According to HSE06 + SOC, mobile electrons in ZnIn₂Se₄ in I-4 has a highest power factor normalised by the relaxation time at 300 K of 1.6 ×10¹⁰ W/(m K² s), a highest power factor normalised by the relaxation time at 600 K of 4.2 ×10¹⁰ W/(m K² s) and a highest power factor normalised by the relaxation time at 900 K of 7.6 ×10¹⁰ W/(m K² s). According to DFT (r2SCAN), MgTiSiO₅ in Cc (temp. 300 K) has a κ_L along a of 3.7 W/m-K, a lattice thermal conductivity κ_l in the b direction of 4.5 W/m-K and a lattice thermal conductivity κ_l in the c direction of 3.8 W/m-K. At the r²SCAN + SOC level, holes in SrYCuTe2S in Cmcm (remark: The undoped crystal's own electrons and holes change the coefficient by 10 μV/K or more up to 10¹⁸ per cm³ at 900 K, and the second set's often at heavier doping and lower temperature too. Those values hang on the gap, and on giving electrons and holes the same relaxation time. r2SCAN usually makes a gap too narrow. HSE06 gives these bands a gap of 1.04 eV) shows a highest power factor normalised by the relaxation time at 300 K of 6.6 ×10¹⁰ W/(m K² s), a highest power factor normalised by the relaxation time at 600 K of 16 ×10¹⁰ W/(m K² s) and a highest power factor normalised by the relaxation time at 900 K of 27 ×10¹⁰ W/(m K² s). According to DFT (r2SCAN), Ge₃O₄ in Pbam (temp. 600 K) has a median heat-carrier speed in the least thermally conductive direction of 2.0 km/s and a median lifetime of heat-carrying phonons along the direction of lowest thermal conductivity of 9.4 ps. At the DFT (r2SCAN) level, SrAl₂O(BO₃)₂ in R32 (remark: signs depend on the cell's orientation) shows a piezo constant e11 of 0.39 C/m2 and a piezo constant e14 of -0.05 C/m2. According to DFT (r2SCAN), CaPO₃ in P2₁/c has a Froehlich coupling parameter of the electron polaron of 3.59, an E_b (electron polaron) of 227 meV, a polaron-renormalized electron effective mass of 2.5 m_e, a dimensionless Fröhlich hole–phonon coupling constant of 5.57 and a mean polar LO phonon energy of 60 meV. According to r²SCAN+rVV10, CoNb₂S₆ in P-1 has a square root of the a-axis mean-square displacement of Co at 298 K of 0.103 Å, a square root of the b-axis mean-square displacement of Co at 298 K of 0.131 Å, an rms thermal displacement of Co atoms parallel to c at 298 K of 0.077 Å, a square root of the a-axis mean-square displacement of Nb at 298 K of 0.096 Å, a square root of the b-axis mean-square displacement of Nb at 298 K of 0.073 Å and an rms thermal displacement of Nb atoms parallel to c at 298 K of 0.072 Å. According to r²SCAN+rVV10, rhombohedral Sb₂Se₃ has a square root of the per-axis mean-square displacement (MSD) of Sb at 0 K of 0.045 Å and a square root of the per-axis mean-square displacement (MSD) of Se at 0 K of 0.047 Å. At the r²SCAN + SOC level, holes in omeiite (OsAs2) in Pnnm (remark: The undoped crystal's own electrons and holes change the coefficient by 10 μV/K or more up to 10¹⁸ per cm³ at 600 K and up to 10¹⁹ at 900 K, and the second set's often at heavier doping and lower temperature too. Those values, of which some even have their sign reversed, hang on the gap, and on giving electrons and holes the same relaxation time. r2SCAN usually makes a gap too narrow. HSE06 gives these bands a gap of 1.20 eV) shows a thermopower at 900 K for a doping level of 1e+18 cm⁻³ of -142 μV/K, a thermopower at 900 K for a doping level of 1e+19 cm⁻³ of 291 μV/K, a thermopower at 900 K for a doping level of 1e+20 cm⁻³ of 373 μV/K and a thermopower at 900 K for a doping level of 1e+21 cm⁻³ of 189 μV/K. At the hybrid DFT (HSE06) level, Bi₂S₃ in C2/m shows an optical dielectric constant of 10.0, a real part of the refractive index of 3.16, a birefringence of 0.739, a reflectivity below the band gap of 0.270 and an electronic part of the polarisability (α_el) of 24.2 Å³ per formula unit. In experiments on Bi2S3 (orthorhombic, Pnma), the electronic permittivity is 10.9. At the DFT (r2SCAN) level, KMoO₃(IO₃) in P2₁/c shows a dimensionless Fröhlich hole–phonon coupling constant of 6.90 and a mean polar LO phonon energy of 48 meV. According to r²SCAN+rVV10, MnPSe₃ in C2/m has a frequency of the highest phonon mode of 487 cm-1, a centroid of the phonon DOS of 185 cm-1, a Θ_D from the first moment of the phonon DOS of 356 K, a largest phonon band gap of 126 cm-1, a zero-point energy correction of 34.5 meV atom⁻¹ and a specific heat capacity at constant volume c_V (T = 298 K) of 0.353 J/g·K. According to r²SCAN+U, Ba₃Fe₂RhO₉ in P6₃mc (remark: may be too low, without LO-TO splitting) has a frequency of the highest phonon mode of 726 cm-1. According to DFT (r2SCAN), Sr₂PdIrO₆ in C2/m has a mean force-constant self-term for Sr of 111 N/m, a mean force-constant self-term for Pd of 320 N/m, a mean force-constant self-term for Ir of 671 N/m and a mean force-constant self-term for O of 199 N/m. According to r²SCAN+U, CaCo₃(P₂O₇)₂ in P2₁/c has a shortest P–O distance of 1.51 Å, a shortest Co–O distance of 2.07 Å and a shortest Ca–O distance of 2.44 Å. According to DFT (r2SCAN), Ba4YSbO8 in Cmmm has a shortest Sb–O distance of 1.98 Å, a shortest Y–O distance of 2.22 Å and a shortest Ba–O distance of 2.52 Å.